Si₄C₃Ge [P4̄m2, no. 115], V_Si⁰ center (next to 4 C), 32-atom cell / r2SCAN / mean radial displacement of the defect's first coordination shell (positive outward): 0.199 Å / largest atomic shift in the host crystal: 0.223 Å
sulvanite Cu3NbS4 [P-43m], neutral Nb-on-Cu antisite, 32-atom cell / PBEsol / mean radial displacement of the defect's first coordination shell (positive outward): 0.073 Å / largest atomic shift in the host crystal: 0.091 Å
Sn₂Si₅Ge₇ [Imm2, no. 44], V_Sn⁰ center, 28-atom cell / PBEsol / mean radial displacement of the defect's first coordination shell (positive outward): -0.551 Å / largest atomic shift in the host crystal: 0.765 Å
ordered AlSe₀.₅S₀.₅ [P6̄m2, no. 187], V_Se⁰ center, 32-atom cell / PBE+D3(BJ) / mean radial displacement of the defect's first coordination shell (positive outward): -0.274 Å / largest atomic shift in the host crystal: 0.288 Å
Zn3InGaO6 [R3m], neutral O vacancy (site 5 of 6), 33-atom cell / PBEsol / mean radial displacement of the defect's first coordination shell (positive outward): -0.113 Å / largest atomic shift in the host crystal: 0.277 Å
lithium bromide (LiBr) [I4/mmm, no. 139], Li_Br⁰ center, under +2% of biaxial strain in the (001) plane, 32-atom cell / PBE / mean radial displacement of the defect's first coordination shell (positive outward): -0.201 Å / largest atomic shift in the host crystal: 0.705 Å
pyrochlore sodium metaantimonate, V_Sb⁰ center, 40-atom cell / PBE / mean radial displacement of the defect's first coordination shell (positive outward): 0.278 Å / largest atomic shift in the host crystal: 0.522 Å
ordered AlP₀.₈As₀.₂ [R3m, no. 160], V_P⁰ center (site 1 of 4), 30-atom cell / PBE / mean radial displacement of the defect's first coordination shell (positive outward): -0.220 Å / largest atomic shift in the host crystal: 0.466 Å